Simulation summary

low-cristobalite SiO$_{2}$ (101) facet terminated by single silanols at 4.9/nm², C atom (in C6H17HfN2O; bonded to 3 H and C; one of 2 alike) of the adsorbed product of the step O-Hf(NEtMe)3* + H2O → O-Hf(NEtMe)2(OH)* + HNEtMe (earlier: Hf(NEtMe)4 binds at O-H and loses NEtMe as HNEtMe), coverage 0.61 per nm² | HSE06 ΔSCF on r2SCAN+rVV10 geometries (remark: its lab check passed, but had no case like this; the product may have lower forms) | C 1s binding energy (referenced to the vacuum level of the adsorbate-free surface, calibrated to one measured line) 289.70 eV
fluorinated (001) surface of monoclinic HfO$_{2}$ with a bridging F coverage of 7.6 nm⁻², C atom (in C3H9Si; bonded to 3 H and Si; C-Si 1.87 Å) of reacted SiMe3Cl (split into C3H9Si (on O) and Cl (on Hf)), coverage 0.95 per nm² | PBEsol ΔSCF on r2SCAN+rVV10 geometries (remark: its lab check passed, but had no case like this; one of several forms of this termination; the surface is metastable, as it has a lower form; other products may be lower) | C 1s binding energy (referenced to the vacuum level of the adsorbate-free surface, calibrated to one measured line) 289.66 eV
bare (0001)-oriented ruthenium surface, C atom (bonded to 2 H, O and C; one of 4 alike) of intact adsorbed Si(OEt)4, coverage 0.99 per nm² | PBEsol ΔSCF on r2SCAN+rVV10 geometries (remark: its lab check passed, but had no case like this; the hole is probably overscreened in this small cell) | C 1s core-level binding energy (CLBE, Fermi-level reference, aligned to one measured peak) 286.66 eV